Calculated properties

CaSc2HfO6 in #148
functional: r2SCAN
mass per unit volume: 4.810 g/cc
average distance from each atom to its closest neighbor: 2.090 Å
a-axis length: 5.443 Å
c lattice constant: 16.33 Å
Ca-site bond length averaged over the 6 nearest neighbours: 2.385 Å

K3In2Cl5 in I4/mmm
functional: r2SCAN
mass per unit volume: 2.746 g/cc
average distance from each atom to its closest neighbor: 3.154 Å
a-axis length: 4.476 Å
c lattice constant: 31.64 Å
Cl-site bond length averaged over the 6 nearest neighbours: 3.165 Å

PdSnIn2 in Cmmm
functional: r2SCAN
mass per unit volume: 7.490 g/cc
average distance from each atom to its closest neighbor: 2.663 Å
a-axis length: 5.194 Å
cell parameter along the b axis: 11.64 Å
c lattice constant: 3.336 Å
In-site bond length averaged over the 7 nearest neighbours: 3.128 Å

HfPtGe in #186
functional: r2SCAN
mass per unit volume: 13.96 g/cc
average distance from each atom to its closest neighbor: 2.617 Å
a-axis length: 4.278 Å
c lattice constant: 6.699 Å
shortest interatomic distance involving Pt: 2.570 Å

LiNaZnS2 in #15
functional: r2SCAN
mass per unit volume: 2.430 g/cc
average distance from each atom to its closest neighbor: 2.457 Å
a-axis length: 8.200 Å
cell parameter along the b axis: 12.53 Å
c lattice constant: 5.757 Å
β angle of the conventional unit cell: 132.6 degrees
experimental value: LiNaZnS2 (P-3m1): density = 2.885 g/cm³ (calculated from X-ray cell)

Mg3Al3Sb3SO2 in #8
functional: r2SCAN
mass per unit volume: 3.620 g/cc
average distance from each atom to its closest neighbor: 2.175 Å
a-axis length: 7.006 Å
cell parameter along the b axis: 12.14 Å
c lattice constant: 6.692 Å
β angle of the conventional unit cell: 109.9 degrees

W3TaSe4Te4 in #25
functional: r²SCAN+rVV10
mass per unit volume: 9.104 g/cc
average distance from each atom to its closest neighbor: 2.601 Å
a-axis length: 3.460 Å
cell parameter along the b axis: 13.69 Å
c lattice constant: 6.002 Å
Ta-site bond length averaged over the 6 nearest neighbours: 2.645 Å

Y3SbTe2 in #164
functional: r2SCAN
mass per unit volume: 6.029 g/cc
average distance from each atom to its closest neighbor: 3.070 Å
a-axis length: 4.372 Å
c lattice constant: 10.71 Å
Y-site bond length averaged over the 6 nearest neighbours: 3.092 Å